{"compound": "perovskite ZnGeO3", "space_group": "Pnma, #62", "method": "r2SCAN with independent particles and HSE06's gap, where absorption reaches 1 per μm", "remark": "0.64 eV above the gap", "photon energy at which the absorption coefficient reaches 1 μm⁻¹ [eV]": 4.65}
{"compound": "InAlO3", "space_group": "P63/mmc", "system": "temperature: 300, mass of: In, mass: 27.0", "method": "Boltzmann equation in r2SCAN, with In's mass set to 27", "off-diagonal share of the phonon thermal conductivity at room temperature from r2SCAN Boltzmann transport with one atomic species assigned a different mass [%]": 1.52, "r2SCAN BTE 4ph share of heat-carrying phonon scattering at room temperature with mass substitution on one element [%]": 2.8, "mean free path Λ_50 at which the normalized cumulative κ_lat reaches 0.5 (r²SCAN BTE, one element's mass modified, T = 300 K) [nm]": 38.5, "r2SCAN phonon thermal conductivity in the a direction at room temperature from Boltzmann transport theory with one element's mass artificially altered [W/m·K]": 41.07, "κ_L along b at room temperature (r2SCAN, phonon BTE, modified mass for one element) [W/m·K]": 41.07, "r²SCAN Boltzmann transport lattice thermal conductivity κ_lat along c at room temperature with an artificial mass for one element [W/m·K]": 40.06}
{"compound": "orthorhombic Mo4O11", "space_group": "Pnma, #62", "method": "HSE06", "mass per unit volume [g/cm^3]": 4.12}
{"compound": "TaWO5", "space_group": "C2/c", "method": "r2SCAN+U", "mass per unit volume [g/cm^3]": 8.67, "energy relative to the most stable decomposition products [meV per atom]": 29}
{"compound": "AgZnGaSe3", "space_group": "Cm", "method": "r²SCAN", "mass per unit volume [g/cm^3]": 5.49, "energy relative to the most stable decomposition products [meV per atom]": 21, "cohesive energy [eV per atom]": 3.08}
{"compound": "Zn4SeS3", "space_group": "Pmn21", "method": "r2SCAN+rVV10", "magnetization M [Bohr magnetons per atom]": 0.00}
{"compound": "Ca3SiO5", "space_group": "P63mc, #186", "method": "DD-RSH-CAM", "calculated energy band gap [eV]": 6.22}
{"compound": "CaH2P2O7", "space_group": "C2/c, #15", "method": "the Bethe-Salpeter equation for an X-ray absorption spectrum (on r2SCAN's bands)", "X-ray absorption cross section at the first maximum of the phosphorus K edge from the Bethe–Salpeter equation [Mb]": 1.07}
{"compound": "BaCaSn", "space_group": "Pnma", "method": "r²SCAN", "r2SCAN-BTE phonon thermal conductivity at room temperature, maximised over all directions [W/m·K]": 1.78}
{"compound": "chalcopyrite AgGaSe2", "system": "temperature: 600, bands: hse06, carriers: holes, doping: 19", "method": "strained cells' levels (r2SCAN, without spin-orbit coupling)", "valence-band deformation potential [eV]": 2.6}
{"compound": "Sn4SbTe3", "space_group": "I4/mmm", "system": "(105) surface", "method": "r2SCAN+rVV10", "E_surf [J/m^2]": 0.41}
{"compound": "SrSb", "space_group": "P-62m, #189", "method": "HSE06", "calculated minimum direct band gap [eV]": 1.34}
{"compound": "Cu2HgGeTe4", "space_group": "I-4", "method": "r2SCAN+rVV10", "compression modulus [GPa]": 54}
{"compound": "Mg(SH)Cl", "space_group": "P63mc", "method": "an optimally tuned hybrid (PBE-based)", "offset of the lowest direct gap above the band gap, calculated with the optimally tuned hybrid [eV]": 0.00, "tuned percentage of short-range HF exchange [%]": 44.2, "Wannier spread Ω of the orbital used for tuning [Å²]": 1.90}
{"compound": "spinel Sn3N4", "observed": "band gap = 1.55 eV (γ, spinel)", "method": "HSE06", "calculated energy band gap [eV]": 1.64}
{"compound": "YBi3O6", "space_group": "Ia-3, #206", "method": "HSE06", "calculated minimum direct band gap [eV]": 3.66}